First-principles data

hydroxylated monoclinic HfO2 (-111) facet with 2.3 terminal OH and 2.3 μ-OH groups per nm², surface O atom (bonded to 3 Hf, and to Mo of the adsorbate; 1.5 Å below the adsorbate-free surface's top heavy atom) beside the adsorbed product of the step O-H* + MoO2Cl2 → O-MoO2Cl* + HCl, surface coverage 0.76 nm⁻² by r2SCAN on r2SCAN+rVV10 geometries (remark: the product may have lower forms) -> Bader charge of O (ground state) -1.31 e, Bader charge of O (with the core hole, counting its charge) -0.82 e
low-density amorphous InGaZnO4 (5.24 g/cm³), Ga atom (neighbours O at 1.94, 1.95, 2.00 and 2.00 Å; H at 1.69 Å; nearest metal Zn at 2.91 Å; 1.69 Å from the defect) at an O vacancy holding two H (charge +2; as one H on metal and a hydroxyl; the missing O was bonded to 2 Ga and 1 Zn; nearest metals Ga at 1.9 Å, Ga at 1.9 Å, Zn at 2.6 Å, In at 3.6 Å and Ga at 3.8 Å) by LAK on r2SCAN geometries (remark: such values missed their lab check; a learned potential made the glass) -> quadrupole coupling C_Q of ⁷¹Ga -9.9 MHz, field-gradient asymmetry η 0.73
CH2C(C)C(CH2)CH2 adsorbed on the Ru(10-15) surface by rev-vdW-DF2 -> net Bader charge on the adsorbate -0.93 e, work function change on adsorption (one adsorbate per 1.35 nm²) -0.35 eV, highest harmonic wavenumber of the adsorbate 3140 cm-1
SiOCH model surface of methylated a-SiO2 (2.8 Si-CH3/nm², 1.4 OH/nm²), MoCl5 adsorbed, surface cell area 1.45 nm² by optB88-vdW//r2SCAN+rVV10 (remark: not checked against measurements; one patch of a glass that a learned potential made; the slab may have a lower form) -> molecular adsorption energy (negative if bound) -0.86 eV
Si(NH2)-NH + HF/H3O⁺ reaction (aq, Si–N cleavage, corner site of the Si4(NH)6 cage model of silicon nitride, other corners bearing H), microsolvated by 3 additional H2O, c(preassociated etchant) = 1 mol/L, direct path without an adduct by PBE0-D3(BJ)/SMD//B3LYP-D4 (remark: this method missed its lab check; the change with temperature is unreliable; ωB97M-V's Si-N barriers are far below those from measured etch rates) -> log10 of the Eyring rate per bond in s⁻¹ (80 °C, 1 mol/L of preassociated etchant) 9.8
TaSi2 (P6222), off-center B on Ta's site by LAK + defect scattering theory (remark: not checked against measurements) -> residual resistivity in the dilute limit (averaged over directions) 62.2 μΩ cm per at.%
cleavage of fluorine from surface-bound AlF2, with AlF and F both staying adsorbed, on Al3Ti(110) terminated by aluminum by harmonic transition-state theory on r2SCAN+rVV10//rev-vdW-DF2 (remark: the same calculation in rev-vdW-DF2 missed its lab check on barriers) -> log10 of the forward rate constant in s⁻¹ (200 °C) 5.8, log10 of the forward rate constant in s⁻¹ (300 °C) 7.1, log10 of the forward rate constant in s⁻¹ (400 °C) 8.0, log10 of the backward rate constant in s⁻¹ (300 °C, per site at unit coverages) 11.7
gaseous WSCl2, name: dichlorosulfidotungsten by ωB97M-V without VV10//ωB97X-D3(BJ) (remark: a ground state's spin is unsure) -> dipole moment 0.06 D
Al(CH3)Cl(a) → AlCl(a) + CH3(a), NiAl(110), Al/Ni termination by optB88-vdW//rev-vdW-DF2 (remark: this method puts whole depositions too far uphill) -> reaction energy (each species adsorbed separately) 0.68 eV
platinum dialuminide (Fm-3m), one H atom captured by the Pt monovacancy, nearest neighbors of H: 2 Al by r2SCAN+rVV10 on rescaled r2SCAN geometries (remark: not checked against measurements) -> binding energy of interstitial H to the vacancy (positive if they attract, without zero-point energy) 0.63 eV, binding energy of interstitial H to the vacancy (positive if they attract, with zero-point energy from r2SCAN) 0.63 eV
clean Si(100) p(2×2) with asymmetric dimers, etch step SF6(g) → 3 F (each on 1 Si) + SF3 (on 1 Si) (SF6 breaking its S-F bond), 1.18 nm² supercell by rev-vdW-DF2//r2SCAN+rVV10 (remark: not checked against measurements) -> adsorption energy before reaction (negative if bound) -0.23 eV, reaction energy (from the separated reactants to the product) -8.40 eV
reaction Sc(Cp)* + H* → Sc* + CpH* on Sc/Si-terminated ScSi(010) (axes c < a < b) by RPBE//rev-vdW-DF2 (remark: the program warned about an electronic state; the saddle is only one stage's, and another may be higher; DFT didn't follow the whole path) -> activation barrier from the separately adsorbed reactants 2.28 eV